transition-state theory on ωB97M-V//r²SCAN+rVV10 predicts that the reaction O-H* + MoOF4 → O-MoOF3* + HF on SiOCH, modeled as methylated amorphous SiO2 with 2.8 Si-CH3 and 1.4 OH per nm² (in-plane cell area 1.45 nm², pressure of the gas 10 Pa) (remark: not checked against measurements; one patch of a glass that a learned potential made; the slab may have a lower form) has an Arrhenius activation energy for desorption of the gaseous product at 250 °C of 0.43 eV and a log10 k_des (k_des in s⁻¹) for the gaseous product at 250 °C of 12.0. transition-state theory on HSE06-D3(BJ)//r²SCAN+rVV10 predicts that the reaction [C2H3O2]* + Mo(cht)(CO)3 → [C2H3O2]Mo(cht)(CO)2* + CO (Mo(cht)(CO)3 = tricarbonyl(cycloheptatriene)molybdenum) at a full inhibitor layer of acetic acid (bound by AcOH + NH2* → C2H3O2* + NH3; 4.3 per nm²), less one molecule per cell, on amorphous Si3N4 with 4.3 NH2 and 4.3 NH per nm² (1.16 nm² cell, gas at 10 Pa) (remark: not checked against measurements; its edge-sharing tetrahedra may be unusually reactive; one patch of a glass that a learned potential made; the separated products may be too high; the slab has a lower form; with estimated vibrations) has an Arrhenius activation energy for desorption of the gaseous product at 250 °C of 0.74 eV and a log10 k_des (k_des in s⁻¹) for the gaseous product at 250 °C of 6.6. transition-state theory on ωB97M-V//r²SCAN+rVV10 gives the reaction O-H* + HfCp2Me2 → O-Hf(C5H5)2Me* + CH4 (HfCp2Me2 = bis(cyclopentadienyl)dimethylhafnium) on a-Ta2O5 slab with 4.7 surface OH per nm² (in-plane cell area 1.27 nm², pressure of the gas 10 Pa) (remark: not checked against measurements; one patch of a glass that a learned potential made; the slab has a lower form) an Arrhenius activation energy for desorption of the gaseous product at 250 °C of 0.14 eV and a log10 k_des (k_des in s⁻¹) for the gaseous product at 250 °C of 11.7. transition-state theory on HSE06-D3(BJ)//r²SCAN+rVV10 predicts that the reaction O-H* + HfI4 → O-HfI3* + HI on a-Al2O3 slab with 7.2 surface OH per nm² (in-plane cell area 1.11 nm², pressure of the gas 10 Pa) (remark: not checked against measurements; one patch of a glass that a learned potential made; other bonds change too; the slab has a lower form) has an Arrhenius activation energy for desorption of the gaseous product at 250 °C of 0.54 eV and a log10 k_des (k_des in s⁻¹) for the gaseous product at 250 °C of 9.8.